Calculated properties

Y substituting for Eu in EuMg2Sb2 (P-3m1) (1 in 6) was studied in MACE-MPA-0 (machine-learned potential), where its ΔE_sub equals 0.6 eV. Within r²SCAN, the neutral calcium vacancy in CaLaAsSe (R3m, No. 160) (28-atom supercell) is found to have a mean outward displacement of first-shell atoms from the defect site of 0.067 Å and a maximum host-atom displacement of 0.112 Å. A neutral Ni vacancy in Sr2NiCu (R3m) (28-atom cell, from the pure elements) was studied in BEEF-vdW (remark: doubtful: it includes the strain energy of another functional's geometry), where its formation energy equals 0.5 eV. Within HSE, the (010) facet of Ag2CdSiS3Te (Cm, No. 8) (15.7 Å thick) is found to have a ⟨dNN⟩ of 2.332 Å, a vertical distance between the film's topmost and bottommost nuclei of 15.62 Å and a shortest interatomic distance d_min of 2.063 Å.